Computed values

H2 on unpassivated, bare Ru(0001), coverage 0.99 per nm², intact / RPBE (remark: partly dissociated, with a bond stretched by over 18%; at best metastable, as a reacted form is lower in r2SCAN+rVV10) / shortest bond from adsorbate H to surface Ru: 1.73 Å
AlN, substitutional Fe on the Al site, charge -1, 4 unpaired electrons, no free-carrier scattering, 1e20 defects/cm³ / r2SCAN + T-matrix and Boltzmann transport (remark: this method missed its lab check on dopants that give free carriers; the defect's scattering is probably a little low; leaves out scattering by the defect's spin or reorientation) / average rate of phonon scattering by defects at 2 THz: 0.64 ns⁻¹ / average rate of phonon scattering by defects at 3 THz: 12 ns⁻¹ / average rate of phonon scattering by defects at 4 THz: 270 ns⁻¹ / average rate of phonon scattering by defects at 6 THz: 110 ns⁻¹ / average rate of phonon scattering by defects at 8 THz: 86 ns⁻¹ / average rate of phonon scattering by defects at 12 THz: 100 ns⁻¹
low-density a-InGaZnO4 (ρ = 5.24 g/cm³), Ga atom (bonded to 4 O; 3.80 Å from the defect) at interstitial H (charge -1; as a hydroxyl; nearest metals Ga at 2.5 Å, In at 2.6 Å, In at 2.8 Å, In at 2.8 Å and In at 3.1 Å) / HSE06 on r2SCAN geometries (remark: such values missed their lab check; a learned potential made the glass; metals trap two of the electrons, and in HSE06 such forms are almost never as stable as charge +1) / C_Q (e²qQ/h) of ⁷¹Ga: -14.1 MHz
initially adsorbate-free monoclinic HfO2(001) (restructured, HCl uptake of 11.4 molecules nm⁻²), 1.05 nm² cell / r2SCAN+rVV10 (remark: a rebuilt layer, which a real surface needn't reach) / average Bader charge on added Cl atoms coordinated to 1 Hf: -0.65 e / average Cl–Hf distance for added Cl with 1 bonded Hf neighbours: 2.428 Å
Al0.5Ga0.5N grown pseudomorphically on GaN(0001), N atom (bonded to 1 Al at 1.90 Å and 3 Ga at 1.95 Å; 0.9 Å into the GaN from the interface at the N face (000-1) of GaN) in a stack / r2SCAN ΔSCF on HSE06 geometries (remark: atoms' shifts narrowly missed their lab check; one small model of the interface; the alloy is an ordered stand-in) / N 1s binding energy shift relative to the average inside the GaN layer: -0.16 eV
CuI(110), reaction Cu(TMEDA)* + I* → Cu vacancy + CuI(TMEDA)(g) (TMEDA = tetramethylethylenediamine) at a top Cu atom (originally bonded to 3 I), 1.52 nm² cell / r2SCAN+rVV10 (remark: not checked against measurements; includes a rearrangement of the surface; the vacancy's form may be peculiar to r2SCAN+rVV10) / desorption energy (E_des) of the etch product: 2.76 eV
gaseous MoCl4(NEtMe), name: tetrachloro(ethylmethylamido)molybdenum / ωB97X-D3(BJ) / maximum Hirshfeld atomic spin population for Cl: 0.07 / Hirshfeld spin population on the NEtMe ligand: -0.06
gas-phase reaction SbMe2(OH) → SbMe2 + OH / CCSD(T)//PBE0-D3(BJ) (remark: not checked against measurements) / bond dissociation enthalpy (BDE) at 298 K: 345.8 kJ mol⁻¹
Si(001)-(2×1) surface terminated with hydrogen except at the reaction site, band of the bend of GeH bonded to Ge and Si (the lower in wavenumber of 2 such; one mode per cell) at the reacting site after the step GeH3* → GeH* + H2(g) (at the two atoms of one dimer (Ge-GeH3 and Ge-H)), 2.4 nm² cell / r2SCAN+rVV10 (remark: the product may have lower forms) / harm. freq.: 484 cm^-1 / harmonic wavenumber after deuteration (H → D): 340 cm^-1
(benzene)(1,3-cyclohexadiene)ruthenium adsorbed on TiN(111), with a full layer of O in the places of the next N, and H on one O in three, coverage 1.08 per nm², intact / r2SCAN+rVV10 (remark: an idealized termination) / deformation energy of the substrate: 0.02 eV / adsorbate deformation energy: 0.03 eV / adsorbate-surface interaction energy E_int at the adsorbed geometry: -0.98 eV / nonlocal dispersion contribution to the adsorption energy: -0.57 eV
bare (111)-oriented iridium surface, surface Ir atom (bonded to H and 9 Ir, and to P of the adsorbate; 0.2 Å above the adsorbate-free surface's top heavy atom) beside reacted PH3 (split into PH2 (on Ir) and H (on Ir)), coverage 0.98 per nm² / PBEsol ΔSCF on r2SCAN+rVV10 geometries (remark: its lab check passed, but had no case like this; other products may be lower) / Ir 4f7/2 core-level binding energy relative to E_F (calibrated against one experimental peak): 60.61 eV / Ir 4f7/2 binding energy shift relative to the substrate peak: -0.20 eV
vitreous CaMgSi2O6, reaction Mg-O + H2O → Mg-OH + H-O of one molecule with one Mg-O bond, at one 2.01 Å bond picked as typical, with the attacked Mg bonded to 6 O, and the leaving O to 1 Si, 2 Mg and 1 Ca at angles of 100°, 110° and 126° to the bond / transition-state theory on r2SCAN+rVV10 (remark: not checked against measurements; a learned potential made the glass; other bonds change too; the search is unsure in glasses with a metal; the attacked bond doesn't fully break; no tunnelling or back reaction) / lg r at 400 °C (reaction frequency r per bond in s⁻¹, gas uptake equilibrated at 1 bar): -3.7 / lg r at 900 °C (reaction frequency r per bond in s⁻¹, gas uptake equilibrated at 1 bar): -0.1
ML SnSe2/ML In2S3 vdW heterostructure (In2S3 in the polar α-In2Se3 phase), 1×1 on 1×1 cells, the polar layer strained to fit, the polar layer's dipole away from SnSe2, which lies on its sixfold side / optB86b-vdW (remark: not checked against measurements) / E_v vs. top-surface vacuum level: -6.118 eV / CBM energy referenced to the top-surface vacuum level: -5.790 eV
a parallel bilayer of SnS2 on GaS in AbbA CaB stacking, sites lettered from the bottom, anions in capitals, strained to a common lattice / rev-vdW-DF2 (remark: not checked against measurements) / E_v vs. top-surface vacuum level: -6.301 eV / CBM energy referenced to the top-surface vacuum level: -5.437 eV
Cl_S point defect in suspended monolayer 1T-SnS2 / DFT-HSE06 (remark: depends on the cell's size; a lower bound, as the guest's own compounds aren't counted; not checked against measurements) / formation energy of the neutral defect under Sn-rich conditions, with μ_Cl referenced to Cl2 gas: -0.60 eV / formation energy of the neutral defect under S-rich conditions, with μ_Cl referenced to Cl2 gas: 0.08 eV
a-Al2O3 with a surface OH coverage of 7.2 per nm², inhibitor layer of pinacolborane (bound by HBpin + H* → BC6H12O2* + H2), 1.11 nm² cell / HSE06-D3(BJ)//r2SCAN+rVV10 (remark: r2SCAN+rVV10 missed its lab check on layers' densities and losses; one patch of a glass that a learned potential made; the slab has a lower form) / areal density at saturation (limit: no sites left, or further molecules bound more than 0.6 eV less strongly than the first): 2.7 molecules per nm²
bare (111)-oriented rhodium surface, O atom (in O2; bonded to O, and to Rh of the surface) of reacted O3 (split into O (on Rh) and O2 (on Rh)), coverage 1.01 per nm² / RPBE ΔSCF on r2SCAN+rVV10 geometries (remark: not checked against measurements; other products may be lower) / core-level O 1s binding-energy shift (relative to O bonded to 2 O in gaseous O3, after adding the adsorbate-free surface's work function): -11.46 eV
the reaction CH3C(CH2)N* → CH3CN* + CH2* on Cu(111) / harmonic transition-state theory on RPBE//rev-vdW-DF2 / log10(k_1/s⁻¹), forward step, T = 200 °C: -0.6 / log10(k_1/s⁻¹), forward step, T = 300 °C: 2.0 / log10(k_1/s⁻¹), forward step, T = 400 °C: 3.8 / log10 k_b (s⁻¹ per site, unit coverages) at 300 °C: 4.9
amorphous In-Ga mixed oxide with a molar In-to-Ga ratio of 3:1, In atom (bonded to 5 O at 2.08 to 2.55 Å), defect-free, quenched sample 1 / LAK on r2SCAN geometries (remark: such values missed their lab check, which had only other elements; a learned potential made the glass) / ¹¹⁵In quadrupole coupling C_Q (eQV_zz/h): -284 MHz
regular Si-O bond near the interface of SiO2 on Si0.75Ge0.25(001) strained to Si, 0.8 Å into the amorphous SiO2 from interface 1, total charge 0, reaction: Si-O + H2 → Si-H + H-O / HISS (remark: one path at one site in one model; not checked against measurements) / energy change from the isolated neutral site and gaseous H2 to the initial state: 0.01 eV / relative energy of the transition state (zero: separated neutral site and H2 gas molecule): 3.16 eV / energy of the final state with respect to the neutral site plus free H2: 2.37 eV
amorphous SiO2 with 4.1 OH per nm², reaction O-H* + SiMe2(nOct)(NMe2) → O-SiMe2(nOct)* + HNMe2 (SiMe2(nOct)(NMe2) = (dimethylamino)dimethyl(octyl)silane), 2.90 nm² cell / r2SCAN+rVV10 (remark: not checked against measurements; one patch of a glass that a learned potential made; the gaseous product is hardly bound there; the slab has a lower form) / ΔE_rxn (separated reactants → adsorbed products): -0.67 eV
atomic Ru adsorbed on the Si-terminated (111) facet of RuSi (structure type CsCl), ideal cut, lowest-energy termination / RPBE (remark: not checked against measurements; this ideal face wouldn't be stable in equilibrium) / E_f,eff (300 °C, stoichiometric bulk reference): 1.02 eV
hafnium-doped R3m InGaZnO4 with a dopant concentration of 1.4×10²¹ cm⁻³ (11.1% of the indium sites), crystal with Ga and Zn in separate layers, periodic array of neutral dopants, at the undoped r2SCAN lattice, site symmetry m, no spin-orbit coupling / LAK on r2SCAN geometries (remark: not checked against measurements; another form is close in energy, and other methods may prefer it) / root-mean-square matrix element for electron scattering by dopants, multiplied by the cell volume, at wavevector transfer 0.73 Å⁻¹ and 1.51 eV from the band edge: 38 eV Å³
the gas-phase reaction GeH3(NiPr2) → GeH3 + NiPr2 / a collision-limit estimate on r2SCAN-D4//PBE0-D3(BJ) (remark: not checked against measurements) / upper limit of log10 k∞ (k∞ in s⁻¹) at 200 °C: -9.3 / upper limit of log10 k∞ (k∞ in s⁻¹) at 300 °C: -4.4 / upper limit of log10 k∞ (k∞ in s⁻¹) at 400 °C: -1.0
bare, distorted (100) surface of cubic TaN, Si atom (in H4NSi2; bonded to 3 H and N) of reacted trisilylamine (split into SiH2 (on N and Ta), 3 × H (on Ta) and H4NSi2 (on N and Ta)), coverage 0.65 per nm² / RPBE ΔSCF on r2SCAN+rVV10 geometries (remark: not checked against measurements; the thin slab distorts; the surface is metastable, as it has a lower form; the slab is probably too thin, so it may be 0.4 eV off; other products may be lower) / shift in Si 2p3/2 binding energy from that of Si bonded to 3 H and N in SiH3(NSi2H6) vapor, after adding the surface's pre-adsorption work function: -2.55 eV
free pair of neutral indium and barium atoms, lowest electronic state found, relative to the separate atoms / scalar-relativistic Hartree-Fock (remark: not checked against measurements) / pair interaction energy at an interatomic distance of 1.4 Å: 67.45 eV / pair interaction energy at an interatomic distance of 1.5 Å: 48.30 eV / pair interaction energy at an interatomic distance of 1.6 Å: 34.91 eV / pair interaction energy at an interatomic distance of 1.8 Å: 18.62 eV / pair interaction energy at an interatomic distance of 2 Å: 9.980 eV / pair interaction energy at an interatomic distance of 2.2 Å: 5.280 eV
SiN(C(CH3)(NCH(CH3)2))(CH(CH3)2) adsorbed on the Co(0001) surface / RPBE//rev-vdW-DF2 (remark: the same calculation in rev-vdW-DF2 missed its lab check) / reaction energy of formation from gaseous CH4, NH3, SiH4 and H2: 8.18 eV
beta-Si3N4 (P63/m), Al on Si's site next to a vacancy of N, charge -1, spin 1/2, on the N site with 3 Si at a mean 1.73 Å, about Cs symmetry, nucleus: N with 3 Si at 1.73 to 1.76 Å, 3.6 Å from the atom with the most spin, mean of 2 alike / DFT-HSE06 / ¹⁴N Fermi contact hyperfine constant: 8.73 MHz / ¹⁴N anisotropic hyperfine constant b (A∥ = a + 2b): 0.80 MHz / ¹⁴N NQCC: -2.36 MHz / EFG asymmetry parameter η: 0.18 / net spin within the atom's Voronoi cell: 0.015 electrons / s-orbital spin population in the atom's PAW sphere: 0.003 electrons
gas-phase dissociation Hacac⁺ → CH3C(OH)CHCO⁺ + CH3, parent molecule: acetylacetone (enol) / ωB97M-V//ωB97X-D3(BJ) (remark: not checked against measurements) / dissociation energy D_0: 1.29 eV
substitutional N at the O site in amorphous Ga2O3, at an O site originally bonded to Ga at 1.81 Å, Ga at 1.87 Å, Ga at 1.92 Å / DD-PBE0 (remark: a learned potential made the glass; not checked against measurements, and a related check on crystals missed; a single hole may be bound too weakly; one site in one model) / (+1/0) level's depth below the conduction band minimum: 2.27 eV / (0/-1) level's depth below the conduction band minimum: 2.26 eV / (+1/0) level relative to the valence band maximum: 2.61 eV / (0/-1) level relative to the valence band maximum: 2.62 eV
freestanding anatase (I41/amd) TiO2 (001) slab with 6 cation layers, 2×2 cell, with 3 × (O replaced by NH) on each face per 57 Å² cell / r2SCAN+rVV10 (remark: not checked against measurements) / average cation Bader charge in cation layer 1 from the surface (averaged over both surfaces): 2.24 e / average cation Bader charge in cation layer 2 from the surface (averaged over both surfaces): 2.33 e / average cation Bader charge in cation layer 3 from the surface (averaged over both surfaces): 2.36 e
gaseous Si(OEt), name: ethoxosilicon / ωB97M-V//ωB97X-D3(BJ) / silicon 3p content of the orbital containing the added electron in the relaxed negative ion: 88 % / oxygen 2p content of the orbital containing the added electron in the relaxed negative ion: 8 % / excess-electron orbital weight outside the occupied free-atom shells (relaxed anion): 4 % / rms radius of the anion orbital holding the extra electron after geometry relaxation: 2.2 Å